DFT results

* ZnMg2As2 in P3m1: DFT (r2SCAN) (remark: signs depend on the cell's orientation) lattice-mediated part of the Pockels coefficient r33 -0.42 pm/V, lattice-mediated part of the Pockels coefficient r22 -0.68 pm/V, lattice-mediated part of the Pockels coefficient r51 -0.49 pm/V, lattice-mediated part of the Pockels coefficient r13 0.10 pm/V
* Ga2ZnSe2S2 in P1: DFT (r2SCAN) (remark: signs depend on the cell's orientation) lattice-mediated part of the Pockels coefficient r52 0.33 pm/V, lattice-mediated part of the Pockels coefficient r41 0.35 pm/V, lattice-mediated part of the Pockels coefficient r63 0.21 pm/V, lattice-mediated part of the Pockels coefficient r43 0.12 pm/V, lattice-mediated part of the Pockels coefficient r32 0.05 pm/V, lattice-mediated part of the Pockels coefficient r22 0.11 pm/V